DFT results

Task: estimate the MACE-MPA-0 (machine-learned potential) result for PdCo2IrSi8 (P2/m).
Answer: bulk modulus 172 GPa